DFT results

r²SCAN predicts that Y2ScN3 (space group P-3m1) has a dimensionless Fröhlich coupling strength for electrons of 0.619, an electron-polaron binding energy E_b of 44 meV, a polaronic electron mass of 0.26 m_0, a dimensionless Fröhlich hole–phonon coupling constant of 0.870, a stabilisation energy of the hole polaron of 63 meV and a polaronic hole mass of 0.58 m_0.
r2SCAN+rVV10 gives SnIn₂CdAs₄ (space group I4̄2m) a Cd c-axis RMS displacement at 298 K of 0.132 angstrom, an rms displacement of Cd perpendicular to c at 298 K of 0.129 angstrom, an In c-axis RMS displacement at 298 K of 0.115 angstrom, an rms displacement of In perpendicular to c at 298 K of 0.114 angstrom, a Sn c-axis RMS displacement at 298 K of 0.100 angstrom and an rms displacement of Sn perpendicular to c at 298 K of 0.104 angstrom.